Formula  Space group  Case  Method  Remark  Computed energy band gap [eV]
LaRuNAs  P4/nmm  (100) surface, 4.0 Å film  HSE06  -  0.00
Nb6SnGeC2  #38  -  vdW-DF  -  0.00
K2GeI4  #69  -  evGW0@r²SCAN  -  1.29
SrLaSi4(100)  #119  film thickness 4.4 Å  HISS+SOC  -  0.00
V4MnAl(110)  #123  film thickness 6.3 Å  r2SCAN  doubtful  0.00
CuSn2  #225  -  BEEF-vdW  -  0.00
Ti2TaMn3  #123  -  WC  -  0.00
Zr2NbCN2  P-3m1  (11-20) surface, 9.6 Å film  SOGGA  -  0.00
SrCaAg  C2/m  (110) surface, 4.0 Å film  HISS  -  0.00
TiTaSn  -  film, in (001) orientation,, thickness ≈ 7 Å, Pb substituted for the outermost Sn  optB86b-vdW  -  0.00
Pt4S5Te3  #6  isolated sheet, 2L  HSE06+D3(BJ)  doubtful  0.20
Fe4Co4Ni5(100)  #87  film thickness 8.9 Å  PBEsol  -  0.00